At the r²SCAN level, MoNiCuAl (F-43m) (on the lattice of TiNiCuAl) shows an average DOS within approximately ±0.2 eV of the Fermi level of 0.646 states/eV per atom, an average Fermi velocity of 2.422 10⁵ m/s, a spin polarisation of the electronic states near the Fermi level of 50.81 % and a maximum local spin moment of 1.111 μB.

According to GGA-PBEsol, PbSi$_{3}$Ge$_{4}$ (R3m) has an average DOS within approximately ±0.2 eV of the Fermi level of 0.159 states/eV per atom.

According to r²SCAN, germanium ditelluride (P6$_{3}$mc) (remark: doubtful) has an average DOS within approximately ±0.2 eV of the Fermi level of 0.586 states/eV per atom.

According to GGA-PBEsol, CoNiGeSi3 (R3m) (+0.8% uniaxial strain along [0001]) has an average DOS within approximately ±0.2 eV of the Fermi level of 0.200 states/eV per atom, an energy relative to the unstrained structure of 0.474 meV per atom and a uniaxial stress (tension positive) of 1.703 GPa.

According to optB88-vdW, BaPtTlSn$_{2}$ (Imm2) has an average DOS within approximately ±0.2 eV of the Fermi level of 0.459 states/eV per atom.

At the WC level, BaMgSi (P4/nmm) shows an average DOS within approximately ±0.2 eV of the Fermi level of 0.117 states/eV per atom.

According to HSE, TaPt (Pmma) (+1% uniaxial strain along [001]) has an average DOS within approximately ±0.2 eV of the Fermi level of 0.628 states/eV per atom, an average Fermi velocity of 4.702 10⁵ m/s, an energy relative to the unstrained structure of 1.828 meV per atom and a uniaxial stress (tension positive) of 3.623 GPa.

According to DFT-LDA, CuPdSn8 (C222) has an average DOS within approximately ±0.2 eV of the Fermi level of 0.397 states/eV per atom.

According to GGA-PBEsol, Ta$_{4}$Nb$_{4}$MnFe (Cmmm) (uniaxial strain ∥ [010]: +1.6%) has an average DOS within approximately ±0.2 eV of the Fermi level of 0.761 states/eV per atom and a uniaxial stress (tension positive) of 4.045 GPa.

According to GGA-PBEsol, Pd$_{2}$Si$_{3}$ (P6$_{3}$/mmc) (uniaxial strain ∥ [0001]: -1.2%) has an average DOS within approximately ±0.2 eV of the Fermi level of 0.271 states/eV per atom, an energy relative to the unstrained structure of 1.495 meV per atom and a uniaxial stress (tension positive) of -2.604 GPa.

According to r²SCAN+rVV10, nickel monoboride (Cmcm) has an average DOS within approximately ±0.2 eV of the Fermi level of 0.266 states/eV per atom and an average Fermi velocity of 4.867 10⁵ m/s.

According to rSCAN, YTa$_{2}$Si$_{2}$C (P4/mmm) (fixed YMo$_{2}$Si$_{2}$C cell) has an average DOS within approximately ±0.2 eV of the Fermi level of 0.395 states/eV per atom.

According to TM, ordered LaTe$_{0.5}$S$_{0.5}$ (R3m) (remark: doubtful: the average over energy may be far from the value at the Fermi level itself, and can even change the other way) has an average DOS within approximately ±0.2 eV of the Fermi level of 0.210 states/eV per atom.

According to SCAN, ordered In$_{0.5}$Al$_{0.5}$Ge (P4/mmm) (fixed InAlSn$_{2}$ cell) has an average DOS within approximately ±0.2 eV of the Fermi level of 0.451 states/eV per atom and an average Fermi velocity of 9.059 10⁵ m/s.

According to DFT-LDA, NbW3 (P4/mmm) has an average DOS within approximately ±0.2 eV of the Fermi level of 0.379 states/eV per atom, an average Fermi velocity of 8.269 10⁵ m/s, a Hill-averaged shear modulus G$_{H}$ of 133.2 GPa, a polycrystalline Young's modulus (Hill) of 348.1 GPa, a single-crystal elastic constant C11 of 470.6 GPa and a single-crystal elastic constant C12 of 234.3 GPa.

According to r²SCAN+SOC, YRu$_{2}$In$_{2}$C (P4/mmm) has an average DOS within approximately ±0.2 eV of the Fermi level of 0.505 states/eV per atom.

At the GGA-PBEsol level, Ni$_{2}$PdZn$_{3}$ (P4/mmm) (fixed Rh$_{2}$PdZn$_{3}$ cell) shows an average DOS within approximately ±0.2 eV of the Fermi level of 0.535 states/eV per atom, a direction-averaged ω$_{p}$ of 5.572 eV, a free-carrier plasma energy in the ab plane of 5.710 eV, a c-axis Drude plasma frequency of 5.286 eV, a product of resistivity and electron mean free path, averaged over directions of 9.070 10⁻¹⁶ Ω m² and a ρ$_{0λ}$ within the basal plane of 8.746 10⁻¹⁶ Ω m².

At the MS0 level, Ba3MgAg2 (P4/mmm) shows an average DOS within approximately ±0.2 eV of the Fermi level of 0.972 states/eV per atom.

According to HSEsol, ZrTiAgIn (P4mm) (fixed ZrTiCuIn cell) has an average DOS within approximately ±0.2 eV of the Fermi level of 0.604 states/eV per atom.

At the rev-vdW-DF2 level, TiNbMo6 (P4/mmm) shows an average DOS within approximately ±0.2 eV of the Fermi level of 0.608 states/eV per atom.

At the DFT-LDA level, Ru$_{3}$Ni$_{3}$Ge$_{2}$Si (P$\bar{6}$2m) shows an average DOS within approximately ±0.2 eV of the Fermi level of 0.918 states/eV per atom.

At the rMS-RPBEl level, TiRhCuGa (F$\bar{4}$3m) (biaxially strained by -1.2% in the (111) plane) shows an average DOS within approximately ±0.2 eV of the Fermi level of 0.739 states/eV per atom, an average Fermi velocity of 3.100 10⁵ m/s, an energy relative to the unstrained structure of 3.448 meV per atom and an average in-plane normal stress (+ tensile, − compressive) of -3.546 GPa.

According to HSE, Ru3Mo3Al2 (R32) has an average DOS within approximately ±0.2 eV of the Fermi level of 0.445 states/eV per atom, a Hill-averaged shear modulus G$_{H}$ of 100.7 GPa, a polycrystalline Young's modulus (Hill) of 266.9 GPa, a single-crystal elastic constant C11 of 380.3 GPa, a single-crystal elastic constant C12 of 194.2 GPa and a single-crystal elastic constant C13 of 191.4 GPa.

According to r²SCAN, HfTi$_{2}$VN$_{4}$ (P3m1) has an average DOS within approximately ±0.2 eV of the Fermi level of 0.488 states/eV per atom.

According to OFR2, Pd$_{2}$In (Fd$\bar{3}$m) has an average DOS within approximately ±0.2 eV of the Fermi level of 0.713 states/eV per atom.

According to HSE03, MnPt$_{5}$ (Cmmm) has an average DOS within approximately ±0.2 eV of the Fermi level of 0.524 states/eV per atom, a spin polarisation of the electronic states near the Fermi level of 13.63 % and a maximum local spin moment of 4.351 μB.

According to HSE, MgSc$_{2}$Pd$_{3}$ (P4/mmm) (uniaxial strain ∥ [110]: +3.6%) (remark: doubtful) has an average DOS within approximately ±0.2 eV of the Fermi level of 0.417 states/eV per atom.

According to GGA-PBEsol, Ba2Mg3Ge (R-3m) has an average DOS within approximately ±0.2 eV of the Fermi level of 0.694 states/eV per atom.

According to PBEsol+SOC, TiCoIrAl (Pmmm) has an average DOS within approximately ±0.2 eV of the Fermi level of 0.575 states/eV per atom, a maximum local spin moment of 0.806 μB and a magnitude of the largest atomic orbital magnetic moment of 0.012 μB.

At the r²SCAN+D3(BJ)-ATM level, YZrIn$_{2}$ (Fm$\bar{3}$m) shows an average DOS within approximately ±0.2 eV of the Fermi level of 1.126 states/eV per atom and an average Fermi velocity of 3.057 10⁵ m/s.

According to optB86b-vdW, LaSrMgIn (F$\bar{4}$3m) has an average DOS within approximately ±0.2 eV of the Fermi level of 0.701 states/eV per atom and an average Fermi velocity of 3.115 10⁵ m/s.

At the HSE level, Ag$_{2}$Cu$_{3}$Al$_{3}$ (R32) shows an average DOS within approximately ±0.2 eV of the Fermi level of 0.239 states/eV per atom.